[PBEsol] ThCr2Si2-type BaNi₂As₂(101) surface, film thickness 11.6 Å: surface energy = 0.8 J/m²
[PBEsol] monoclinic Cd₂P₃ (C2/m): density = 5.117 g/cm³, mean distance to the nearest neighbour = 2.371 Å, lattice constant a = 6.331 Å, lattice constant b = 15.12 Å, lattice constant c = 5.147 Å, β of the conventional cell = 123.2 °